Task: estimate the r²SCAN result for P42/nmc tetragonal Hf0.5Zr0.5O2, Sc on 12.5% of cation sites, compensating O vacancies on 3.12% of O sites (lattice-matched to the polar phase's (111) plane under -2% biaxial strain, own minimum-energy orientation, cation disorder from a single Hf14Zr14Sc4O62 SQS) (remark: the same calculation in r2SCAN+rVV10 missed its lab check; the tetragonal cell is distorted, and is tetragonal only on average).
Answer: mean static permittivity (at fixed strain) 28.1, static permittivity normal to the film (at fixed strain, with its fourfold axis at about 55° to the film's normal) 29.7, lowest principal static permittivity (at fixed strain) 21.5, middle principal static permittivity (at fixed strain) 30.0 and highest principal static permittivity (at fixed strain) 32.8

Q: What does GGA-PBEsol give for a (100)-oriented anatase TiO2/GeO2 superlattice (1 and 1 cation planes in turn, stress-free, space group P21/m, the ideal anatase cell's axes, single domain at 0 K and fixed strain) (remark: the same calculation in r2SCAN+rVV10 missed its lab check)?
A: The mean static permittivity is 20.7, the static permittivity normal to the layers is 20.7, the static permittivity along a is 20.7, the static permittivity along b is 28.1 and the static permittivity along c is 13.2.

Task: estimate the GGA-PBEsol result for monoclinic (P21/c) HfO2 (stress-free).
Answer: mean static permittivity (at fixed strain) 18.2, lowest principal static permittivity (at fixed strain) 14.9, middle principal static permittivity (at fixed strain) 18.8 and highest principal static permittivity (at fixed strain) 21.0

Task: estimate the HSE result for polar o-Hf0.5Zr0.5O2 with 12.5% of the cations replaced by Gd and 3.12% of the O sites left vacant as compensation (σ = 0, single SQS configuration, Hf14Zr14Gd4O62).
Answer: mean static permittivity (at fixed strain) 24.2, static permittivity along the long axis a (at fixed strain) 20.4, static permittivity along b (at fixed strain) 24.2 and static permittivity along the polar axis c (at fixed strain) 28.0